crystal; symmetry; system; method; remark; energy of substitution [eV]
AlSBr; C2/m, no. 12; Ge substitutional on Al, 1 in 12; PET-OMat-S+D3(BJ) (machine-learned potential); -; 2.76
MgZr3; P4/mmm; Nb substituting for Zr (next to 12 Zr), 1 in 27; SOGGA; -; 0.48
α-lithium iridate; C2/m, no. 12; Bi substitutional on Ir, 1 in 6; PBEsol; -; -0.26
reidite (ZrSiO4); I41/a; Br substituting for O, 1 in 16; optPBE-vdW; doubtful: it includes the strain energy of another functional's geometry; 7.63
KNaMg2Bi2; P4mm; As substituting for Bi (site 1 of 2), 1 in 8; r2SCAN; -; -0.53
Hf2Ti3N4; P-3m1; Mn substituting for Ti (3-fold site), 1 in 12; PBEsol; -; 1.73
VTi3C3N; R3m, no. 160; O substitutional on N, 1 in 4; HSE06; -; -1.58
1T-tantalum(IV) sulfide; -; Ti substitutional on Ta, 1 in 9; r2SCAN; doubtful: it includes the strain energy of another functional's geometry; -1.14
Ag4GeSb3Te8; R-3m, no. 166; P substitutional on Te (next to 3 Ag and 3 Sb), 1 in 16; PBEsol; -; 0.58
ordered RuAs1.5P0.5; Pm, no. 6; Bi substitutional on P, 1 in 4; r2SCAN+SOC; doubtful: it includes the strain energy of another functional's geometry; 1.93
BeSnPAs; Cc, no. 9; Al substitutional on Be, 1 in 8; vdW-DF-cx; doubtful: it includes the strain energy of another functional's geometry; 0.41
Ga4Al2P3Sb3; Pm, no. 6; Zn substitutional on Ga (next to 1 P and 3 Sb), 1 in 8; PET-MAD-S 1.6 (machine-learned potential); -; 0.36
La5Pd2Al; Fmmm; In substituting for Al, 1 in 4; HSE06; -; -0.52
MgZr4Cu; P4/mmm, no. 123; Ca substitutional on Mg, 1 in 4; PET-OMat-S (machine-learned potential); -; 0.82
Ag4CdGe2S7; Cc, no. 9; Te substitutional on S (site 6 of 7), 1 in 14; PET-OMat-S (machine-learned potential); -; 0.46
A15 trimolybdenum silicide; -; Sn substitutional on Si, 1 in 8; r2SCAN; -; 1.78
CdSnPAs; P1, no. 1; S substitutional on P, 1 in 10; r2SCAN; doubtful; -0.05
La2Cu2O5; Pbam; W substituting for La, 1 in 8; PBEsol; -; 3.50
chalcopyrite cadmium germanium phosphide; -; Cu substitutional on Ge, 1 in 10; HSE06; doubtful: it includes the strain energy of another functional's geometry; 2.80
Cd4OF6; P42/nmc; S substituting for F (site 1 of 2), 1 in 24; PBEsol; -; 4.92
Cu4Sn3Bi; Pmm2, no. 25; Pb substitutional on Bi, 1 in 4; N12; doubtful: it includes the strain energy of another functional's geometry; 0.21
Sr4SiGe3; Pmm2; Al substituting for Ge (site 1 of 3), 1 in 12; HSE06; -; 0.57
SrCa2Cu2; P4/mbm, no. 127; Hf substitutional on Sr, 1 in 6; SevenNet-l3i5 (machine-learned potential); -; 1.19
hexagonal InGaO3; P6_3/mmc, no. 194; P substitutional on Ga, 1 in 6; vdW-DF3-opt2; -; 2.61